Relaxed structures from a DFT study of the reaction SiCl4(g) → SiCl3* + Cl* (dissociative adsorption) at the two atoms of one dimer (bare Ge and bare Ge) on otherwise Cl-covered Ge(001)-2×1

They can include metastable forms and reference structures, such as a clean host or a free molecule. Learned potentials proposed many of the starting structures, and made any amorphous part.

A slab (Cl18Ge112H32Si), relaxed in r2SCAN+rVV10 with the first 64 atoms held:
163
Lattice="16.001 0 0 0 16.001 0 0 0 27.5" pbc="T T F"
H 2 0.829 6
H 6 0.829 6
H 10.001 0.829 6
H 14.001 0.829 6
H 2 3.171 6
H 6 3.171 6
H 10.001 3.171 6
H 14.001 3.171 6
H 2 4.829 6
H 6 4.829 6
H 10.001 4.829 6
H 14.001 4.829 6
H 2 7.171 6
H 6 7.171 6
H 10.001 7.171 6
H 14.001 7.171 6
H 2 8.83 6
H 6 8.83 6
H 10.001 8.83 6
H 14.001 8.83 6
H 2 11.172 6
H 6 11.172 6
H 10.001 11.172 6
H 14.001 11.172 6
H 2 12.83 6
H 6 12.83 6
H 10.001 12.83 6
H 14.001 12.83 6
H 2 15.172 6
H 6 15.172 6
H 10.001 15.172 6
H 14.001 15.172 6
Ge 2 2 7
Ge 6 2 7
Ge 10.001 2 7
Ge 14.001 2 7
Ge 2 6 7
Ge 6 6 7
Ge 10.001 6 7
Ge 14.001 6 7
Ge 2 10.001 7
Ge 6 10.001 7
Ge 10.001 10.001 7
Ge 14.001 10.001 7
Ge 2 14.001 7
Ge 6 14.001 7
Ge 10.001 14.001 7
Ge 14.001 14.001 7
Ge 0 2 8.414
Ge 4 2 8.414
Ge 8.001 2 8.414
Ge 12.001 2 8.414
Ge 0 6 8.414
Ge 4 6 8.414
Ge 8.001 6 8.414
Ge 12.001 6 8.414
Ge 0 10.001 8.414
Ge 4 10.001 8.414
Ge 8.001 10.001 8.414
Ge 12.001 10.001 8.414
Ge 0 14.001 8.414
Ge 4 14.001 8.414
Ge 8.001 14.001 8.414
Ge 12.001 14.001 8.414
Ge 4.028 0 9.823
Ge 7.975 0 9.822
Ge 12.032 0 9.82
Ge 15.975 0 9.821
Ge 4.028 4.002 9.824
Ge 7.975 4.002 9.825
Ge 12.028 4.001 9.824
Ge 15.966 4.002 9.826
Ge 4.025 8 9.821
Ge 7.978 8.001 9.819
Ge 12.033 8 9.823
Ge 15.967 8.001 9.822
Ge 4.028 11.999 9.824
Ge 7.976 11.999 9.825
Ge 12.028 11.999 9.824
Ge 15.966 11.999 9.826
Ge 2 0 11.16
Ge 10.005 0 11.153
Ge 1.998 3.999 11.157
Ge 10.001 4.003 11.165
Ge 1.997 8.001 11.155
Ge 10.003 8 11.155
Ge 1.998 12.002 11.157
Ge 10.002 11.997 11.166
Ge 6.001 0 11.307
Ge 14.004 0 11.308
Ge 6.003 4.003 11.312
Ge 13.993 4.012 11.32
Ge 6.002 8.001 11.299
Ge 14.003 8 11.316
Ge 6.003 11.999 11.312
Ge 13.993 11.989 11.32
Ge 2 2.001 12.536
Ge 10.007 1.996 12.53
Ge 1.996 6.001 12.531
Ge 10.034 6.009 12.542
Ge 1.996 10.001 12.531
Ge 10.034 9.991 12.543
Ge 1.999 14 12.536
Ge 10.007 14.004 12.529
Ge 6.002 2 12.764
Ge 13.998 2.001 12.761
Ge 6.002 6.012 12.764
Ge 13.959 6.009 12.786
Ge 6.002 9.989 12.764
Ge 13.959 9.992 12.786
Ge 6.002 14.001 12.765
Ge 13.998 14 12.76
Ge 0.086 2 14.076
Ge 3.912 2 14.078
Ge 8.095 2 14.069
Ge 11.913 2.009 14.078
Ge 0.074 5.999 14.062
Ge 3.908 6.002 14.076
Ge 8.099 6.005 14.077
Ge 11.889 6.155 14.146
Ge 11.89 9.846 14.146
Ge 0.074 10.002 14.063
Ge 3.908 10 14.076
Ge 8.098 9.996 14.078
Ge 0.086 14.001 14.077
Ge 3.912 14.002 14.078
Ge 8.096 14.001 14.068
Ge 11.913 13.993 14.078
Ge 9.06 8 15.139
Ge 0.737 0 15.332
Ge 3.259 0 15.333
Ge 8.746 0 15.328
Ge 11.268 0 15.331
Ge 0.735 4.005 15.325
Ge 3.256 4.002 15.328
Ge 8.775 3.998 15.309
Ge 11.303 4.053 15.288
Ge 0.721 8 15.315
Ge 3.242 8.001 15.325
Ge 11.303 11.949 15.288
Ge 0.735 11.995 15.326
Ge 3.256 12.001 15.329
Ge 8.775 12.003 15.308
Ge 11.532 8.001 15.845
Cl 7.955 3.986 17.312
Cl 12.03 3.986 17.329
Cl 15.951 8 17.33
Cl 7.955 12.014 17.311
Cl 12.032 12.015 17.328
Cl 0.002 -0.001 17.355
Cl 3.997 0 17.356
Cl 8.006 0 17.35
Cl 11.994 0.001 17.358
Cl 0.006 4.006 17.351
Cl 3.992 4.01 17.354
Cl 3.978 8.001 17.359
Cl 7.655 7.999 17.418
Cl 0.007 11.994 17.353
Cl 3.991 11.992 17.354
Cl 10.039 6.351 19.031
Cl 10.038 9.653 19.028
Si 8.906 8.002 19.095
Cl 7.661 8.003 20.669

A slab (Cl18Ge112H32Si), relaxed in r2SCAN+rVV10 with the first 64 atoms held:
163
Lattice="16.001 0 0 0 16.001 0 0 0 27.5" pbc="T T F"
H 2 0.829 6
H 6 0.829 6
H 10.001 0.829 6
H 14.001 0.829 6
H 2 3.171 6
H 6 3.171 6
H 10.001 3.171 6
H 14.001 3.171 6
H 2 4.829 6
H 6 4.829 6
H 10.001 4.829 6
H 14.001 4.829 6
H 2 7.171 6
H 6 7.171 6
H 10.001 7.171 6
H 14.001 7.171 6
H 2 8.83 6
H 6 8.83 6
H 10.001 8.83 6
H 14.001 8.83 6
H 2 11.172 6
H 6 11.172 6
H 10.001 11.172 6
H 14.001 11.172 6
H 2 12.83 6
H 6 12.83 6
H 10.001 12.83 6
H 14.001 12.83 6
H 2 15.172 6
H 6 15.172 6
H 10.001 15.172 6
H 14.001 15.172 6
Ge 2 2 7
Ge 6 2 7
Ge 10.001 2 7
Ge 14.001 2 7
Ge 2 6 7
Ge 6 6 7
Ge 10.001 6 7
Ge 14.001 6 7
Ge 2 10.001 7
Ge 6 10.001 7
Ge 10.001 10.001 7
Ge 14.001 10.001 7
Ge 2 14.001 7
Ge 6 14.001 7
Ge 10.001 14.001 7
Ge 14.001 14.001 7
Ge 0 2 8.414
Ge 4 2 8.414
Ge 8.001 2 8.414
Ge 12.001 2 8.414
Ge 0 6 8.414
Ge 4 6 8.414
Ge 8.001 6 8.414
Ge 12.001 6 8.414
Ge 0 10.001 8.414
Ge 4 10.001 8.414
Ge 8.001 10.001 8.414
Ge 12.001 10.001 8.414
Ge 0 14.001 8.414
Ge 4 14.001 8.414
Ge 8.001 14.001 8.414
Ge 12.001 14.001 8.414
Ge 4.029 0.001 9.823
Ge 7.975 0 9.822
Ge 12.032 0.001 9.82
Ge 15.976 -0.001 9.82
Ge 4.027 4.001 9.823
Ge 7.972 4.001 9.823
Ge 12.025 4.002 9.825
Ge 15.966 4.002 9.825
Ge 4.026 8 9.821
Ge 7.977 8.001 9.819
Ge 12.035 8.001 9.822
Ge 15.969 8.002 9.821
Ge 4.026 12 9.823
Ge 7.973 12 9.824
Ge 12.025 11.999 9.826
Ge 15.965 11.999 9.826
Ge 2.001 0 11.159
Ge 10.005 0.002 11.154
Ge 1.997 4 11.156
Ge 9.995 4.004 11.165
Ge 1.998 8.001 11.154
Ge 10.004 8.003 11.154
Ge 1.997 12.002 11.156
Ge 9.996 11.997 11.167
Ge 6.003 0.002 11.309
Ge 6.002 4.001 11.31
Ge 13.995 4.01 11.317
Ge 6.003 8 11.3
Ge 14.006 8.001 11.316
Ge 6.001 11.999 11.31
Ge 13.993 11.988 11.321
Ge 14.006 15.998 11.304
Ge 2 2 12.534
Ge 10.002 1.998 12.531
Ge 1.999 6.001 12.53
Ge 10.036 6.015 12.543
Ge 1.997 10 12.53
Ge 2.001 14 12.535
Ge 10.012 14.006 12.528
Ge 10.033 9.988 12.55
Ge 6.006 2.003 12.769
Ge 14.004 1.997 12.754
Ge 6.002 6.009 12.762
Ge 13.971 6.008 12.78
Ge 5.997 9.991 12.762
Ge 13.963 9.992 12.787
Ge 6 14.001 12.763
Ge 13.998 13.999 12.761
Ge 0.088 2 14.076
Ge 3.912 1.999 14.074
Ge 8.098 2.007 14.084
Ge 11.919 2.001 14.063
Ge 0.081 5.999 14.063
Ge 3.909 6.002 14.075
Ge 8.086 5.997 14.098
Ge 11.905 6.145 14.133
Ge 11.895 9.854 14.15
Ge 0.078 9.999 14.061
Ge 3.906 10 14.077
Ge 8.078 10.002 14.1
Ge 0.087 14 14.074
Ge 3.912 14 14.078
Ge 8.098 14.006 14.06
Ge 11.916 13.989 14.082
Ge 9.118 7.999 15.028
Ge 0.739 -0.002 15.33
Ge 3.261 0.001 15.331
Ge 8.748 -0.001 15.329
Ge 11.272 0 15.329
Ge 0.738 4.005 15.326
Ge 3.26 4 15.326
Ge 8.812 3.999 15.326
Ge 11.335 4.044 15.275
Ge 0.727 8 15.319
Ge 3.251 8 15.332
Ge 11.304 11.948 15.304
Ge 0.732 11.994 15.323
Ge 3.253 12.002 15.332
Ge 8.777 12.018 15.311
Ge 11.52 7.99 15.825
Cl 4.005 4.003 17.346
Cl 12.088 3.971 17.298
Cl 4.016 8.001 17.347
Cl 15.93 8 17.324
Cl 12.002 11.98 17.347
Cl 15.991 11.989 17.344
Cl 7.925 12.076 17.294
Cl 4.002 0.002 17.351
Cl 8.01 0.007 17.351
Cl 12.005 0.002 17.352
Cl 0.016 4.01 17.353
Cl 8.072 4.049 17.353
Cl 3.976 11.998 17.359
Cl 0.004 15.999 17.352
Cl 9.48 9.437 18.783
Cl 10.423 6.335 19.346
Cl 12.657 8.778 19.439
Si 10.745 8.263 19.853
Cl 10.382 8.531 21.82
